{"compound": "B2 Ba2 O6 Sr1", "space_group": "C2/m", "method": "r2SCAN+U, at the ground state's structure", "estimated E_CBM − E_5d for Eu²⁺ [eV]": 0.32}
{"compound": "strontium orthoborate (Sr3(BO3)2)", "space_group": "R-3c", "method": "r2SCAN+U, at the ground state's structure", "estimated E_CBM − E_5d for Eu²⁺ [eV]": 0.51}